DFT results

Task: estimate the r2SCAN-D4/SMD//B3LYP-D4 result for Si-O bond breaking by OH⁻(aq) in SiO₂ modeled as a Si(OH)₂F-OSiH₃ cluster (1 further explicit water, etchant at 1 mol/L, associative path) (remark: this method missed its lab check; the change with temperature is unreliable; with so few waters the separated reactants lie too high, so the etchant seems too reactive).
Answer: log10 of the Eyring rate per bond in s⁻¹ (80 °C, 1 mol/L of etchant) 5.6

Task: estimate the transition-state theory on r2SCAN+rVV10 result for the reaction Si-O + H2O → Si-OH + H-O of one molecule with one Si-O bond in glassy HfSiO₄ (at one 1.59 Å bond picked for a low transition state, with the attacked Si bonded to 4 O, and the leaving O to 1 Si and 1 Hf at an angle of 117° to the bond) (remark: not checked against measurements; a learned potential made the glass; other bonds change too; includes the molecule's move from another atom, where it may react more easily; the attacked bond doesn't fully break; no tunnelling or back reaction).
Answer: log10 of the prefactor in s⁻¹ (including the zero-point term, 25 °C) 13.0, log10 of the prefactor in s⁻¹ (including the zero-point term, 400 °C) 12.9 and log10 of the prefactor in s⁻¹ (including the zero-point term, 900 °C) 13.0

Task: estimate the B2GP-PLYP-D3(BJ)//ωB97X-D3(BJ) result for gaseous TiCpBr2⁻ (triplet, anion of: dibromo(cyclopentadienyl)titanium) (remark: the singlet is spin-contaminated, so the true gap is probably about twice this).
Answer: electronic energy of the singlet relative to the triplet 0.32 eV

Q: What does DFT-HSE06 give for nitrogen vacancy near the Si₃N₄/Si(001) interface (1.6 Å into the amorphous Si3N4 from interface 2, at a site bonded to 3 Si) (remark: one site in one model; this method missed its lab check)?
A: The effective correlation energy U (charge 0) is -0.28 eV.

Q: What does LAK with a full core hole on r2SCAN geometries give for an O atom (neighbours Ga at 1.83 Å (which has 4 O), In at 2.11 Å (6 O), In at 2.18 Å (5 O)) in amorphous InGaZnO4 (defect-free, quenched sample 8, 1 eV broadening, energy scale calibrated to ZnO's measured peak) (remark: such values missed their lab check; a learned potential made the glass)?
A: The onset of the O K-edge absorption (where the cross-section reaches 0.25 Mb) is 531.55 eV, the centroid of the O K-edge absorption (over 528 to 548 eV) is 538.51 eV, the peak energy of the O K-edge absorption (1st of 2 peaks) is 533.0 eV and the peak energy of the O K-edge absorption (2nd of 2 peaks) is 537.3 eV.

Q: What does r2SCAN-D4//ωB97X-D3(BJ) give for the gas-phase dissociative electron attachment e⁻ + SnEtCl2 → SnEtCl + Cl⁻ (remark: not checked against measurements)?
A: The thermochemical threshold energy at 0 K is -0.73 eV.

Q: What does HSE06-D3(BJ)//r2SCAN+rVV10 give for the reaction Y* + SiF4(g) → [1 Si in Y's place, with 1 F adsorbed]* + YF3(g) at a top Y atom (originally bonded to 5 O) on clean bixbyite Y₂O₃(111) (1.94 nm² cell) (remark: not checked against measurements)?
A: The reaction energy of the conversion is 0.61 eV.

Q: What does PBEsol on r2SCAN geometries give for an extra Rh atom in amorphous W64B20N16 (relaxed from the largest voids, mean over sites) (remark: not checked against measurements; a learned potential made the glass)?
A: The solution energy (against bulk Rh) is 0.10 eV.

Task: estimate the a collision-limit estimate on ωB97M(2)//PBE0-D3(BJ) result for the gas-phase reaction LuH3 → LuH2 + H (remark: not checked against measurements).
Answer: log10 of an upper bound on the high-pressure rate constant in s⁻¹ (200 °C) -16.2, log10 of an upper bound on the high-pressure rate constant in s⁻¹ (300 °C) -10.6 and log10 of an upper bound on the high-pressure rate constant in s⁻¹ (400 °C) -6.6

Q: What does DFT-HSE06 give for P21/c ZrO₂ co-doped with 12.5% Y and 6.25% Ge on the cation sublattice, charge-compensated by vacancies on 3.12% of O sites (stress-free, one quasi-random Zr26Y4Ge2O62 cell)?
A: The mean static permittivity (at fixed strain) is 18.6, the lowest principal static permittivity (at fixed strain) is 16.4, the middle principal static permittivity (at fixed strain) is 19.1 and the highest principal static permittivity (at fixed strain) is 20.5.

Task: estimate the ωB97M-V//r2SCAN+rVV10 result for the ligand transfer F* + NbCl5 → Cl* + NbFCl4, which hands Cl to a top Si atom (originally bonded to 3 O and 1 F) on α-cristobalite SiO₂(101) with an F coverage of 4.9 nm⁻² (1.63 nm² cell) (remark: not checked against measurements).
Answer: adsorption energy before reaction (negative if bound) -0.50 eV, reaction energy (from the separated reactants to the separated products) 0.22 eV, reaction energy (from the separated reactants to the adsorbed products, before desorption) -0.24 eV and desorption energy of the gaseous product 0.46 eV

Q: What does HSE06-D3(BJ)//r2SCAN+rVV10 give for the reaction O-H* + MoCp2H2 → O-MoH(C5H5)2* + H2 (MoCp2H2 = bis(cyclopentadienyl)dihydridomolybdenum) on hydroxylated monoclinic ZrO₂ (-111) surface with a bridging OH density of 4.5 nm⁻² (1.33 nm² cell) (remark: r2SCAN+rVV10 missed its lab check on barriers)?
A: The transition-state energy (relative to the separated reactants) is 0.89 eV.

Q: What does rev-vdW-DF2 give for Al(Me-amd)(CH3)2 adsorbed on Co(0001) (Me-amd: N,N'-dimethylacetamidinate) (remark: this method missed its lab check)?
A: The adsorption energy (negative if bound) is -1.66 eV and the formation energy (against Al(s), CH4(g), NH3(g) and H2(g)) is 2.93 eV.

Q: What does HSE06 on r2SCAN geometries give for a Ga atom (bonded to 4 O; 3.96 Å from the defect) at an O vacancy holding one H (charge +1; as H on metal; the missing O was bonded to 1 In, 1 Ga and 1 Zn; nearest metals Zn at 1.8 Å, In at 2.2 Å, Ga at 2.7 Å, Zn at 3.3 Å and Zn at 3.7 Å) in amorphous InGaZnO_x (In/Ga/Zn molar ratio 1/3/2) (remark: such values missed their lab check; a learned potential made the glass)?
A: The quadrupole coupling C_Q of ⁷¹Ga is -22.8 MHz.

Q: What does r2SCAN+rVV10//rev-vdW-DF2 give for the reaction of adsorbed BH₃ with adsorbed Cl to give adsorbed BH₂ and adsorbed HCl on Rh(111) pre-covered with 6.0 Cl atoms per nm² (1.01 nm² cell) (remark: the same calculation in rev-vdW-DF2 missed its lab check on clean surfaces' barriers; the barrier may be too high, as the path starts above the reactants' lowest state; the layer rearranges into a higher form than its reference, and a lower one may exist; only an estimate, as no saddle converged; the slab's lower magnetic state isn't used; the clean surface's value is doubtful)?
A: The energy of the transition state less that on the clean surface, both relative to the gas is 0.90 eV.

Task: estimate the r2SCAN-D4//ωB97X-D3(BJ) result for the gas-phase dissociative electron attachment e⁻ + AsCl2(NHtBu) → AsCl2 + NHtBu⁻ (remark: not checked against measurements).
Answer: thermochemical threshold energy at 0 K 1.98 eV

Task: estimate the HSE06 on r2SCAN+rVV10 geometries result for polar orthorhombic (Pca21) ZrO2 with Mg on 6.25% of the cation sites and compensating vacancies on 3.12% of the O sites (stress-free, one quasi-random Zr30Mg2O62 cell, lowest unconstrained path found for polarization reversal in 32 formula units) (remark: not checked against measurements).
Answer: switching barrier 11.0 meV per formula unit

Task: estimate the LAK on r2SCAN geometries result for an O atom (bonded to 1 In and 2 Ga; 3.23 Å from the defect) at an O vacancy holding one H (charge -1; as H on metal; the missing O was bonded to 1 In and 2 Ga; nearest metals Ga at 1.9 Å, In at 2.0 Å, Ga at 2.4 Å, Ga at 3.4 Å and Ga at 3.6 Å) in amorphous indium-gallium oxide (1:5 In:Ga) (remark: such values missed their lab check; a learned potential made the glass; metals trap two of the electrons, and in HSE06 such forms are almost never as stable as charge +1).
Answer: quadrupole coupling C_Q of ¹⁷O 4.39 MHz

Q: What does DLPNO-CCSD(T)/CBS//B3LYP-D4 plus ωB97M-V/SMD solvation give for Si-Ge bond breaking by HF₂⁻(aq) in SiGe modeled as a SiH₃-GeH₃ cluster (3 further explicit waters, etchant at 1 mol/L, associative path) (remark: this method missed its lab check)?
A: The Gibbs energy of the reactant complex relative to the separated reactants (25 °C) is 31.1 kJ/mol, the Gibbs energy of the first transition state relative to the separated reactants (Si-F forms, 25 °C) is 63.4 kJ/mol, the Gibbs energy of the first intermediate relative to the separated reactants (adduct, 25 °C) is 55.2 kJ/mol, the Gibbs energy of the second intermediate relative to the separated reactants (with the bond broken and a new group on the center, 25 °C) is 69.4 kJ/mol, the Gibbs energy of the third transition state relative to the separated reactants (2 H transfers, 25 °C) is 86.4 kJ/mol and the Gibbs energy of the product complex relative to the separated reactants (25 °C) is -58.6 kJ/mol.

Task: estimate the DFT-r2SCAN result for slip by 1/2[1-10] on (111) in ZnTe (space group F-43m) (in the shuffle set).
Answer: slip vector length 4.324 Å

Task: estimate the r2SCAN+rVV10 result for an inhibitor layer of aniline (bound by aniline → C6H6N* + H*, opening a bond of the surface) on Si(100)-(2×1) with H-Si-Si-H surface dimers (one H per dimer atom) (1.18 nm² cell) (remark: this method missed its lab check on layers' densities and losses; this layer may not form).
Answer: reaction energy per added molecule (from 0 to 0.8 per nm²) -0.59 eV, reaction energy per added molecule (from 0.8 to 1.7 per nm²) -0.95 eV, reaction energy per added molecule (from 1.7 to 2.5 per nm²) -0.40 eV and reaction energy per added molecule (from 2.5 to 3.4 per nm²) -0.51 eV

Task: estimate the PBEsol on r2SCAN geometries result for slip by [001] on (010) in TiO₂ (titanium(IV) oxide) (space group #136) (between atomic planes 0.90 Å apart) (remark: not checked against measurements; the crystal is soft or unstable, so it depends on the cell's height).
Answer: unstable stacking fault energy (also relaxed sideways) 1434 mJ/m²

Q: What does DFT-HSE06 give for a defect pair of substitutional C on the O site and a H interstitial defect in corundum (aluminum(III) oxide) (charge 0, spin 1/2, about C1 symmetry, nucleus: O with 4 Al at 1.86 to 1.99 Å, 2.81 Å from the atom with the most spin)?
A: The principal ¹⁷O hyperfine value (smallest in size) is -10.8 MHz, the principal ¹⁷O hyperfine value (middle in size) is -10.9 MHz, the principal ¹⁷O hyperfine value (largest in size) is -27.9 MHz and the core-polarization part of the isotropic ¹⁷O hyperfine coupling is 4.31 MHz.

Q: What does DD-r2SCAN give for a C interstitial defect in Ge (germanium) (net spin 1 μB at charge +1 and 0 μB at charge 0) (remark: the spin is unsure)?
A: The mass-weighted displacement ΔQ between the charge states (+1/0) is 2.38 amu^½ Å and the largest displacement of an atom between the charge states (+1/0) is 0.37 Å.

Q: What does DFT-r2SCAN give for a Hf atom (bonded to 6 O at 2.01 to 2.30 Å; 3.1 Å into the monoclinic HfO2(001) from the electrode's outer plane) in a stack of TaN–monoclinic HfO₂–TaN junction with all three layers (001)-oriented (remark: one small model of the interface; the stack has a lower, rebuilt form)?
A: The Bader charge of Hf (ground state) is 2.65 e and the gain of electrons on the atom with a core hole (in the bands within about 1 eV of the Fermi level) is 0.73.

Q: What does HSE06-D3(BJ)//r2SCAN+rVV10 give for the reaction Si-H* + aniline → Si-NHPh* + H2 on 4H-SiC(0001), with one H on each top Si atom (0.98 nm² cell) (remark: r2SCAN+rVV10 missed its lab check on barriers; on the hexagonally stacked one of this polytype's two terraces)?
A: The activation barrier (from the adsorbed state) is 1.96 eV and the transition-state energy (relative to the separated reactants) is 1.38 eV.

Task: estimate the DFT-r2SCAN result for a Zn atom (bonded to 4 O; 3.35 Å from the defect) (the lower in coupling of 2 such) at an O vacancy holding one H (charge +1; as H on metal; the missing O was bonded to 4 Zn; nearest metals Zn at 1.7 Å, Zn at 2.0 Å, Zn at 2.4 Å, Zn at 2.6 Å and Zn at 3.4 Å) in amorphous In-Zn oxide (In:Zn = 1:3) (remark: such values missed their lab check; a learned potential made the glass; includes a lasting rearrangement of the glass).
Answer: quadrupole coupling C_Q of ⁶⁷Zn 12.2 MHz and field-gradient asymmetry η 0.44

Q: What does rev-vdW-DF2 give for Nb(N(CH₃)₂)5/NbSi₂(10-12) (Si-terminated) (remark: this method missed its lab check on binding energies)?
A: The harmonic free energy of adsorption at 10 Pa (200 °C) is 0.48 eV, the harmonic free energy of adsorption at 10 Pa (300 °C) is 0.77 eV and the harmonic free energy of adsorption at 10 Pa (400 °C) is 1.06 eV.

Q: What does DFT-r2SCAN give for Al (aluminium) (space group #225) (in compression along [100], other stresses relaxed)?
A: The transverse strain (perpendicular to the load and to [010], at 11.2% compressive strain) is 5.0 %, the transverse strain (perpendicular to the load and to [010], at 12% compressive strain) is 5.6 %, the transverse strain (perpendicular to the load and to [010], at 12.5% compressive strain) is 5.9 %, the transverse strain (perpendicular to the load and to [010], at 13% compressive strain) is 6.4 % and the transverse strain (perpendicular to the load and to [010], at 14% compressive strain) is 7.2 %.

Q: What does r2SCAN+rVV10 give for Zn substituting for Ga at the 180° domain wall on (10-10) in wurtzite GaN (the zigzag inversion boundary IDB*, charge -1, one defect per 99 Å² of wall, wall moving held flat) (remark: not checked against measurements; uncorrected for its images' field, which can attract the wall)?
A: The barrier for the wall to step through the defect (easier direction) is 3.404 eV, the barrier for the wall to step through the defect (harder direction) is 3.593 eV, the highest overall climb for the wall to pass the defect (easier direction) is 3.572 eV and the highest overall climb for the wall to pass the defect (harder direction) is 3.593 eV.

Task: estimate the DFT-PBEsol result for Re at the Σ5 (210)/[001] symmetric tilt GB in body-centred cubic Mo (one solute atom per 0.89 nm²) (remark: the same calculation in r2SCAN missed its lab check).
Answer: segregation energy from a substitutional site in bulk Mo (negative if bound) (most stable site) -0.30 eV

Task: estimate the RPBE ΔSCF on r2SCAN+rVV10 geometries result for a surface Ti atom (bonded to 2 H and 8 Si, and to C of the adsorbate; level with the adsorbate-free surface's top heavy atom) beside intact adsorbed Pt(MeCp)Me3 on bare (001) surface of C54-TiSi₂ (coverage 0.64 per nm²) (remark: its lab check passed, but had no case like this; the thin slab distorts; the surface is metastable, as it has a lower form; partly dissociated, with a bond stretched by over 18%; its calibration, in a metal, may not carry over; at best metastable, as a reacted form is lower).
Answer: core-level Ti 2p3/2 binding energy (from the Fermi level, calibrated to one measured line) 454.01 eV